[PBEsol ΔSCF on r2SCAN+rVV10 geometries] Si(111), with one OH on each top Si atom, surface Si atom (bonded to 3 Si, and to C of the adsorbate; 1.6 Å below the adsorbate-free surface's top heavy atom) beside reacted InMe3 (split into C2H7InO (with OH from the slab, with no bond to the surface) and CH3 (on Si)), coverage 0.87 per nm² (remark: its lab check passed, but had no case like this; an idealized termination; other products may be lower): E_B(Si 2p3/2) (adsorbate-free surface E_vac = 0, calibrated to one experimental line) = 103.87 eV, Si 2p3/2 binding energy shift relative to the substrate peak = 0.12 eV
[PBEsol ΔSCF on r2SCAN+rVV10 geometries] hydroxylated monoclinic ZrO2(-111), with 4.5 bridging OH per nm², Si atom (bonded to C and 2 Cl, and to 2 O of the surface) of intact adsorbed Si(nPr)Cl3, coverage 0.75 per nm² (remark: its lab check passed, but had no case like this; partly dissociated, with a bond stretched by over 18%; at best metastable, as a reacted form is lower; a bond of the surface opens): E_B(Si 2p3/2) (adsorbate-free surface E_vac = 0, calibrated to one experimental line) = 106.87 eV
[r2SCAN ΔSCF on r2SCAN+rVV10 geometries] (0001) surface of β-Si₃N₄ with OH and NH coverages of 6.0 and 6.0 nm⁻², surface Si atom (bonded to O and 2 N, and to O of the adsorbate; 1.1 Å below the adsorbate-free surface's top heavy atom) beside adsorbed atomic O, surface concentration Γ = 0.67 nm⁻² (remark: its lab check passed, but had no case like this; the surface is metastable, as it has a lower form; a bond of the surface opens): E_B(Si 2p3/2) (adsorbate-free surface E_vac = 0, calibrated to one experimental line) = 107.95 eV, Si 2p3/2 binding energy shift relative to the substrate peak = 0.86 eV, Si 2p3/2 BE shift from the substrate line (initial-state part only) = 0.47 eV, screening component of the substrate-referenced silicon 2p3/2 binding-energy shift = 0.39 eV
[HSE06 ΔSCF on r2SCAN+rVV10 geometries] α-quartz SiO₂(0001) with a geminal silanol density of 9.7 nm⁻², Si atom (bonded to 2 Cl, and to O of the surface) of intact adsorbed SiCl2, surface concentration Γ = 0.70 nm⁻² (remark: its lab check passed, but had no case like this): E_B(Si 2p3/2) (adsorbate-free surface E_vac = 0, calibrated to one experimental line) = 107.82 eV, Si 2p3/2 binding energy shift relative to the substrate peak = -0.92 eV
[r2SCAN ΔSCF on r2SCAN+rVV10 geometries] clean p(2×2)-reconstructed Si₀.₅Ge₀.₅(100) surface with asymmetric dimers, surface Si atom (bonded to Si and 2 Ge, and to F of the adsorbate; 0.5 Å below the adsorbate-free surface's top heavy atom; one of 2 alike) beside reacted ClF3 (split into Cl (on Ge) and 3 × F (on Si)), surface concentration Γ = 0.82 nm⁻² (remark: one random arrangement of the alloy; other products may be lower): E_B(Si 2p3/2) (adsorbate-free surface E_vac = 0, calibrated to one experimental line) = 105.28 eV, Si 2p3/2 binding energy shift relative to the substrate peak = 1.07 eV, Si 2p3/2 BE shift from the substrate line (initial-state part only) = 0.70 eV, screening component of the substrate-referenced silicon 2p3/2 binding-energy shift = 0.37 eV
[PBEsol ΔSCF on r2SCAN+rVV10 geometries] F-terminated amorphous HfO₂ (6.7 F nm⁻²), Si atom (bonded to 3 H and Si; one of 2 alike) of intact adsorbed Si2H6, surface concentration Γ = 0.84 nm⁻² (remark: its lab check passed, but had no case like this; one small patch, and a learned potential made the glass; the surface is metastable, as it has a lower form): E_B(Si 2p3/2) (adsorbate-free surface E_vac = 0, calibrated to one experimental line) = 106.60 eV
[r2SCAN ΔSCF on r2SCAN+rVV10 geometries] wurtzite ZnO(101̄0) fluorinated to 11.9 F/nm², Si atom (bonded to 3 C and Cl) of intact adsorbed SiMe3Cl, surface concentration Γ = 0.75 nm⁻² (remark: its lab check passed, but had no case like this; the surface is metastable, as it has a lower form; at best metastable, as a reacted form is lower; a bond of the surface opens): E_B(Si 2p3/2) (adsorbate-free surface E_vac = 0, calibrated to one experimental line) = 107.82 eV
[RPBE ΔSCF on r2SCAN+rVV10 geometries] bare C54-TiSi2(001), surface Si atom (bonded to 4 Ti and 3 Si, and to Sn of the adsorbate; level with the adsorbate-free surface's top heavy atom) beside intact adsorbed Sn(NMe2)4, coverage 0.64 per nm² (remark: its lab check passed, but had no case like this; the thin slab distorts; the surface is metastable, as it has a lower form; partly dissociated, with a bond stretched by over 18%; at best metastable, as a reacted form is lower): Si 2p3/2 BE (vs. E_F, one-point calibration to experiment) = 99.21 eV, Si 2p3/2 binding energy shift relative to the substrate peak = 0.14 eV
[HSE06 ΔSCF on r2SCAN+rVV10 geometries] hydroxylated α-Al₂O₃(0001) termination with 15.3 μ-OH/nm², Si atom (in a molecule with no bond to the surface; bonded to 2 H and 2 N) of intact adsorbed SiH2(NHtBu)2, surface concentration Γ = 0.73 nm⁻² (remark: its lab check passed, but had no case like this): E_B(Si 2p3/2) (adsorbate-free surface E_vac = 0, calibrated to one experimental line) = 105.57 eV
[HSE06 ΔSCF on r2SCAN+rVV10 geometries] clean (100)-oriented MgO surface, Si atom (bonded to H and 3 Cl, and to O of the surface) of intact adsorbed SiHCl3, surface concentration Γ = 0.71 nm⁻² (remark: its lab check passed, but had no case like this; a bond of the surface opens): E_B(Si 2p3/2) (adsorbate-free surface E_vac = 0, calibrated to one experimental line) = 107.17 eV
[RPBE ΔSCF on r2SCAN+rVV10 geometries] bare NiSi(010), in the setting Pnma, whose b is the shortest axis, surface Si atom (bonded to 4 Ni and Si, and to Zn of the adsorbate; 0.1 Å below the adsorbate-free surface's top heavy atom) beside intact adsorbed ZnEt2, coverage 0.44 per nm² (remark: its lab check passed, but had no case like this; the thin slab distorts; the surface is metastable, as it has a lower form; at best metastable, as a reacted form is lower): Si 2p3/2 BE (vs. E_F, one-point calibration to experiment) = 99.37 eV, Si 2p3/2 binding energy shift relative to the substrate peak = -0.30 eV
[r2SCAN ΔSCF on r2SCAN+rVV10 geometries] TiO₂(101) (anatase, clean surface), Si atom (bonded to H and 3 Cl) of intact adsorbed SiHCl3, surface concentration Γ = 0.86 nm⁻² (remark: its lab check passed, but had no case like this; at best metastable, as a reacted form is lower): E_B(Si 2p3/2) (adsorbate-free surface E_vac = 0, calibrated to one experimental line) = 108.93 eV
[r2SCAN ΔSCF on r2SCAN+rVV10 geometries] amorphous InGaZnO₄ with a surface OH density of 6.9 nm⁻², Si atom (in Cl2Si; bonded to 2 Cl, and to 2 O of the surface) of the adsorbed product of the step O-H* + O-SiCl3* → (O)2SiCl2* + HCl (earlier: SiCl4 binds at O-H and loses Cl as HCl), surface concentration Γ = 0.86 nm⁻² (remark: its lab check passed, but had no case like this; one small patch, and a learned potential made the glass; the surface is metastable, as it has a lower form; the product may have lower forms): E_B(Si 2p3/2) (adsorbate-free surface E_vac = 0, calibrated to one experimental line) = 107.44 eV
[HSE06 ΔSCF on r2SCAN+rVV10 geometries] (0001)-oriented 4H-SiC with a single OH attached to every outermost silicon atom, Si atom (in SiH3; bonded to 3 H, and to O of the surface) of the adsorbed product of the step O-H* + SiH3(NiPr2) → O-SiH3* + HNiPr2, surface concentration Γ = 1.02 nm⁻² (remark: its lab check passed, but had no case like this; an idealized termination; the product may have lower forms): E_B(Si 2p3/2) (adsorbate-free surface E_vac = 0, calibrated to one experimental line) = 106.33 eV, Si 2p3/2 binding energy shift relative to the substrate peak = 0.87 eV
[HSE06 ΔSCF on r2SCAN+rVV10 geometries] bare (110)-oriented surface of rutile-structured SnO₂, Si atom (in C3H9Si; bonded to 3 C, and to O of the surface) of reacted SiMe3Cl (split into C3H9Si (on O) and Cl (on Sn)), surface concentration Γ = 0.78 nm⁻² (remark: its lab check passed, but had no case like this; other products may be lower): E_B(Si 2p3/2) (adsorbate-free surface E_vac = 0, calibrated to one experimental line) = 106.73 eV
[HSE06 ΔSCF on r2SCAN+rVV10 geometries] hydroxylated hexagonal La2O3(0001), with 10.0 OH per nm², Si atom (in SiH2; bonded to 2 H, and to 2 O of the surface) of reacted SiH2Cl2 (split into SiH2 (on O) and 2 × Cl (on La)), coverage 0.83 per nm² (remark: its lab check passed, but had no case like this; one of several forms of this termination; the surface is metastable, as it has a lower form; other products may be lower; a little less sure, as it converged slowly): E_B(Si 2p3/2) (adsorbate-free surface E_vac = 0, calibrated to one experimental line) = 106.33 eV